DFT results

According to optB88-vdW//rev-vdW-DF2, the reaction HI* + O* → OH* + I* on Mo(321) (remark: the same calculation in rev-vdW-DF2 missed its lab check) has an energy barrier measured from the isolated adsorbed reactants of 0.03 eV. At the LC-ωPBE-D3(BJ)/SMD//B3LYP-D4 with no outer waters level, the aqueous conversion of [ScF5(H2O)]²⁻ (octahedral, singlet) to [ScF5]²⁻ (trigonal bipyramidal, singlet) (balanced by liquid water) (remark: not checked against measurements) shows a change in standard Gibbs free energy at 25 °C of -3.0 kJ mol⁻¹.